Simulation summary

Formula, Space group, Case, Functional, Remark, Result
oxygen vacancy close to the interface between SiO2 and the polar faces of 4H-SiC (model 3), -, "depth 3.8 Å from interface 1 into amorphous SiO2, 4H-SiC Si face (0001), site bonded to 2 Si", HSE06, one site in one model; a metastable level; includes a wider rearrangement of the stack; the carrier is trapped on other atoms nearby; its rebonding leaves an atom further out short of a bond; this method missed its lab check; includes rebonding, mass-weighted displacement ΔQ between the charge states (+1/0) 19.7 amu^½ Å
reaction Rh(EtCp)(CO)2* → Rh(cyclo[C(CHCH3)CHCHCHCH])(CO)2* + H* on Rh(111) precovered with 7.6 CO per nm², -, slab cell with a surface area of 1.57 nm², harmonic transition-state theory on rev-vdW-DF2, "this method missed its lab check on clean surfaces' barriers; any barrier to entering the layer is left out; may be too fast, as any rise to the separated fragments isn't counted", "log10 of the reaction probability per collision from the gas (300 °C, if the layer doesn't block it) 0.0"
polar orthorhombic (Pca21) ZrO2 with C on 3.12% of the anion sites and compensating vacancies on 3.12% of the O sites, -, "stress-free, Zr32C2O60 cell, uniform polarization reversal with the polar and spacer layers swapping roles", r²SCAN+rVV10, -, mean travel of the anions relative to the cations 0.479 Å; effective charge of an anion over its travel -2.04 e
"EtSH adsorbed on bare tetragonal SrTiO3(001), SrO-ended", -, "coverage 0.83 per nm², reacted: split into C2H5S (on Sr) and H (on O), 1 S-H bond opened", ωB97M-V//r²SCAN+rVV10, not checked against measurements; the real surface's reconstruction is left out; other products may be lower, reactive adsorption energy from the gas (negative if exothermic) -1.88 eV
otherwise clean AlN(10-10) surface, -, "reaction Ga(CH3)2* → GaCH3* + CH3* (decomposition of an adsorbed fragment; the group's CH3 moves to a surface Al atom that is three or more bonds from its site, and its Ga atom bonds to a surface N atom that is two bonds from its site) at two bonded surface atoms (Al-H and N-Ga(CH3)2), in-plane supercell area 1.23 nm²", transition-state theory on r²SCAN+rVV10, this method missed its lab check on barriers, log10 of the rate constant of crossing the barrier in s⁻¹ (1100 °C) 11.5; log10 of the rate constant of crossing the barrier in s⁻¹ (1350 °C) 11.6; log10 of the rate constant of crossing the barrier in s⁻¹ (1600 °C) 11.7
Cu(dmap)2 adsorbed on Al-terminated θ-CuAl2(001) precovered with 2.7 C2H5 per nm², -, "1.83 nm² cell, dmap: 1-dimethylamino-2-propoxide", RPBE//rev-vdW-DF2, the same calculation in rev-vdW-DF2 missed its lab check on clean surfaces; the surface itself rearranges; an adsorbed state may be short-lived, adsorption energy (negative if bound) -1.60 eV
"fluorinated monoclinic ZrO2(-111), with 18.0 F per nm²", -, "reaction Zr(CF3COO)* + F* + CF3COOH(g) → Zr(CF3COO)2* + HF(g) at a top Zr atom (originally bonded to 6 F; already out on the surface, 6.4 Å from its lattice site), in a rebuilt form of the surface, 1.33 nm² cell", RPBE//r²SCAN+rVV10, "not checked against measurements; a state may be metastable; the surface has many rebuilt forms, and lower ones may exist; the surface is metastable, as it has a lower form", reaction energy of the ligand's uptake 0.40 eV
"hydroxylated α-cristobalite SiO2(101) (single silanols, 4.9 OH/nm²)", -, "O atom (bonded to C and Ta; accepting an H bond from O; one of 5 alike) of intact adsorbed Ta(OMe)5, adsorption density 0.61 nm⁻²", r²SCAN on r²SCAN+rVV10 geometries, -, "Bader charge of O (ground state) -1.19 e; Bader charge of O (with the core hole, counting its charge) -0.70 e; adsorbate's gain of Bader electrons with the core hole (which overstates the charge transfer) 0.10; range of the initial-state O 1s shifts over the like atoms (highest less lowest) 0.45 eV"
reaction SiH3N(CH3)2* → N(CH3)2* + SiH3* on Si-terminated CoSi2(111) precovered with 3.6 N(CH3)2 per nm², -, slab cell with a surface area of 1.12 nm², r²SCAN+rVV10//rev-vdW-DF2, "the same calculation in rev-vdW-DF2 missed its lab check on clean surfaces' barriers; the barrier may be too high, as the path starts above the reactants' lowest state; the layer rearranges into a higher form than its reference, and a lower one may exist; the path may rise further; a lower path may have been missed; only an estimate, as no saddle converged", activation barrier from the adsorbed reactant 1.83 eV; energy of the transition state relative to the gas-phase reactant 1.33 eV
cubic Sc2O3, -, "magnesium-magnesium pair (Mg_{Sc}–Mg_{Sc}), charge 0, on the Sc site with 6 O at 2.08 to 2.16 Å and the Sc site with 6 O at 2.12 Å, atom: Mg with 6 O at 2.07 to 2.34 Å, part of the defect", PBEsol ΔSCF on r²SCAN geometries, "such values missed their lab check, which had only other elements; the frozen core may make Mg's shifts 10 to 20% too large", core-level Mg 2p binding-energy shift (relative to Mg on Sc's site at charge -1) 0.30 eV
amorphous InGaZnO_x (In/Ga/Zn molar ratio 3/2/1), -, "O atom (neighbours Ga at 1.86 Å (which has 5 O), Zn at 2.01 Å (5 O), In at 2.13 Å (6 O)), defect-free, melt-quenched sample 2, broadened by 1 eV, energy scale aligned to the experimental peak of ZnO", r²SCAN with half a core hole, such values missed their lab check; a learned potential made the glass, onset of the O K-edge absorption (where the cross-section reaches 0.25 Mb) 531.56 eV; centroid of the O K-edge absorption (over 528 to 548 eV) 538.84 eV; peak energy of the O K-edge absorption (1st of 2 peaks) 536.0 eV; peak energy of the O K-edge absorption (2nd of 2 peaks) 538.8 eV
β-Si3N4, -, "hafnium-aluminum pair (Hf_{Si}–Al_{Si}), charge 0, spin 1/2, about Cs symmetry, nucleus: Si with 4 N at 1.69 to 1.77 Å, 3.39 Å from the atom with the most spin, mean of 2 alike", PBEsol on HSE06 geometries, the isotropic part lacks core polarization, isotropic ²⁹Si hyperfine coupling a 4.46 MHz; axial ²⁹Si hyperfine coupling b (A∥ = a + 2b) -0.38 MHz
Ta at the Σ9 (221)[1-10] symmetric tilt grain boundary in fcc Ir, -, "substituting for Ir, 1.13 solute atoms per nm²", LAK + Landauer transport, the same calculation in r2SCAN missed its lab check on pure metals' clean boundaries; may not be converged, specific resistance added to the clean boundary's 0.067 fΩ m²; specific resistance 0.741 fΩ m²; mean electron reflection probability 58.8 %; Landauer conductance per area 0.7930 ×10¹⁵ S/m²
the aqueous cleavage of the Si-O bond of SiF-O at a bridgehead of the cage Si(OSiH2O)3SiH (a cluster model of SiO2) by HF with H3O⁺, -, "3 further explicit waters, etchant at 1 mol/L, its parts already together, associative path", ωB97M-V/C-PCM//B3LYP-D4, this method missed its lab check, "Gibbs energy barrier at 25 °C (largest rise from the reactants or any minimum reached first) 88.5 kJ/mol; log10 of the Eyring rate per bond in s⁻¹ (25 °C, 1 mol/L of preassociated etchant) -2.7"
In-Ga-O in the amorphous phase (In:Ga at. ratio 1:5), -, "O atom (bonded to 3 Ga at 1.85 to 1.92 Å), pristine, quenched model 8", LAK on r²SCAN geometries, such values missed their lab check; a learned potential made the glass, quadrupole coupling C_Q of ¹⁷O 4.36 MHz
gas-phase Zn(C2H5)2 + NH2 → Zn(C2H4)(C2H5) + NH3 abstraction transition state, -, along the doublet reaction coordinate, ωB97X-D3(BJ), -, C-H distance (breaking bond) 1.35 Å; C-H Mayer bond order (breaking bond) 0.62; N-H distance (forming bond) 1.39 Å; N-H Mayer bond order (forming bond) 0.34
diffusion of the interstitial B along the coincidence interface of RuAl(110) with Ti-terminated TiN(111), -, "13:21 heterointerface supercell, azimuthal angle 11.3°, misfit strain of 1.7% and -1.2% accommodated in TiN", RPBE, the same calculation in r2SCAN missed its lab check; an idealized interface, segregation energy from the same defect in bulk RuAl (negative if bound) -0.99 eV
gaseous AlH2(NHMe), -, name: dihydrido(methylamido)aluminium, G0W0@ωB97X-D3(BJ)//ωB97X-D3(BJ), not checked against measurements, "binding energy of occupied level 2 (counted from the highest, with levels of like energy grouped) 11.3 eV; binding energy of occupied level 3 (counted from the highest, with levels of like energy grouped) 12.2 eV; binding energy of occupied level 4 (counted from the highest, with levels of like energy grouped) 13.7 eV; binding energy of occupied level 5 (counted from the highest, with levels of like energy grouped) 15.0 eV; binding energy of occupied level 6 (counted from the highest, with levels of like energy grouped) 15.0 eV; binding energy of occupied level 7 (counted from the highest, with levels of like energy grouped) 16.5 eV"
gas-phase reaction HfCpCl3 → HfCpCl2 + Cl, -, -, a collision-limit estimate on CCSD(T)//PBE0-D3(BJ), not checked against measurements, log10 of an upper bound on the high-pressure rate constant in s⁻¹ (200 °C) -36.8; log10 of an upper bound on the high-pressure rate constant in s⁻¹ (300 °C) -27.5; log10 of an upper bound on the high-pressure rate constant in s⁻¹ (400 °C) -20.9
NbAl3, I4/mmm, "D022 structure, under a constant hydrostatic pressure of 8 GPa, in tension along [001], other stresses relaxed, stress and strain counted from the hydrostatic state", r2SCAN, not checked against measurements; approximate; only a few wavevectors were tested, true stress at the first instability (by a soft phonon) 37.2 GPa; engineering tensile strain at the first instability 17.5 %
step Ru(acac)2(CO)2* → Ru(CH3C(O)CHC(CH2)O)(acac)(CO)2* + H* on an Ru(10-15) slab carrying 4.1 preadsorbed CH3 per nm², -, "1.69 nm² cell, acac: acetylacetonate", r²SCAN+rVV10//rev-vdW-DF2, the same calculation in rev-vdW-DF2 missed its lab check on clean surfaces' barriers; any barrier to entering the layer is left out, energy of the transition state relative to the gas-phase reactant -2.54 eV
bare Mo(110) surface, -, "C atom (bonded to H and 2 C, and to 2 Mo of the surface; C-C 1.48 to 1.52 Å, C-surface Mo 2.24 to 2.61 Å) of intact adsorbed CoCp2, adsorption density 0.89 nm⁻²", r²SCAN on r²SCAN+rVV10 geometries, "partly dissociated, with a bond stretched by over 18%", "Bader charge of C (ground state) -0.35 e; Bader charge of C (with the core hole, counting its charge) -1.19 e; adsorbate's gain of Bader electrons with the core hole (which overstates the charge transfer) 0.86"
ordered In0.25Al0.75As, "P-43m, no. 215", "substitutional Br impurity at the As site, ordered alloy", DD-RSH-CAM, -, transition level above valence band (+2/0) 1.54 eV; transition level below conduction band (+2/0) 0.72 eV
adsorbed Pd cluster of size n = 4 on an isolated MoS2 monolayer with a 1/16 fraction of S vacancies in its top S plane, -, unreacted adsorbed state, rev-vdW-DF2, the same calculation in r2SCAN+rVV10 missed its lab check; the flat form isn't level, energy of the heaped or upright form less the flat-lying form 0.57 eV
CH2CH2NCH2* → CH2CHNCH2* + H* on the Al-terminated Ni2Al3(10-11) surface, -, -, optB88-vdW//rev-vdW-DF2, the same calculation in rev-vdW-DF2 missed its lab check, activation barrier from the adsorbed reactant 0.39 eV
AlAs, "F-43m, cubic", "primary knock-on aluminum atom, 144-atom simulation box at 0 K, 4 bonded As neighbours, knock-on along [-1 -0.72 0.65] at 11° to the direction towards one of them, As atom 2.4 Å forward along the recoil axis and 0.5 Å off it", r²SCAN molecular dynamics, -, greatest kinetic energy of any other atom (after a recoil of 20.6 eV) 11.1 eV; greatest kinetic energy of any other atom (after a recoil of 22.6 eV) 12.3 eV; greatest kinetic energy of any other atom (after a recoil of 24.8 eV) 13.5 eV
"GaAs(110), with one OH on each top Ga and one H on each top As", -, "band of the torsion of OH bonded to Ga (the 2nd highest in wavenumber of 3 such; one mode per cell) at the reacting site after the step O-H* + MoO2Cl2 → O-MoO2Cl* + HCl, 1.4 nm² cell", rev-vdW-DF2, not checked against measurements; the product may have lower forms, "infrared intensity (per cell, field normal to the surface) 9.6 km/mol"
"hydroxylated α-Al2O3(0001), with 15.3 bridging OH per nm²", -, "reaction O-H* + SiH3Me → O-SiH2Me* + H2 (first ligand exchange), A_cell = 1.37 nm²", r²SCAN+rVV10, -, "highest occupied level of the slab (before the step, relative to vacuum) -5.57 eV; lowest unoccupied level of the slab (before the step, relative to vacuum) -0.60 eV; highest occupied level of the slab (after the step, with any gaseous product gone, relative to vacuum) -5.70 eV; lowest unoccupied level of the slab (after the step, with any gaseous product gone, relative to vacuum) -0.60 eV"
Ni3Si, "Pm-3m, cubic", "ruthenium impurity atoms dissolved, rich limits from the elemental reference phases or the onset of spontaneous vacancy formation, neglecting secondary compound phases", optB86b-vdW on r²SCAN geometries, not checked against measurements; this route is in doubt, "equilibrium activation energy of diffusion as an interstitial, from its most stable site (Ni-rich) 4.21 eV; equilibrium activation energy of diffusion as an interstitial, from its most stable site (Si-rich) 4.81 eV"
La in place of Hf in a stack of (010) monoclinic HfO2 between (110) Mo electrodes, -, "interface 1, m-HfO2 side, 5.4 Å from the electrode's surface plane, site bonded to 7 O, 9.4×10¹³ /cm²", LAK, one site in one model; not checked against measurements, formation energy at the electrode's Fermi level (against double hcp La and hcp Hf) 1.37 eV
Sn_Nb substitutional defect in amorphous NbN, -, averaged over sites, r2SCAN, not checked against measurements; a learned potential made the glass; some hops differ from the host atom's; sites were chosen for an easy hop of the host's atom, binding energy to a neighbouring Nb vacancy (positive if they attract) 0.38 eV; activation energy of the vacancy hop relative to Nb's own (barrier difference less binding) -1.31 eV
initially bare ZrN(100) in which 2.4 N per nm² have been substituted by O, -, "removal of one surface atom as NO(g), 0.84 nm² slab cell", RPBE//r²SCAN+rVV10, not checked against measurements; an upper bound, "removal energy (at the easiest site found, with any ligands taken from the surface) 8.82 eV"